First-principles data

| Compound | Case | Method | Remark | Tensile surface stress along the 4.77 Å in-plane lattice vector (compression negative) [N/m] | Surface stress σs perpendicular to the 4.77 Å cell vector (negative if compressive) [N/m] | Absolute off-diagonal component of the surface stress tensor, with one axis along the 4.77 Å cell edge [N/m] |
|---|---|---|---|---|---|---|
| free-standing α-PbO2-type (Pbcn) GeO2(110) slab with 4 cation layers | indexed with a = 4.3 Å, b = 5.3 Å, c = 4.8 Å, no adsorbates | r²SCAN+rVV10 | not checked against measurements | -2.68 | -2.21 | 0.00 |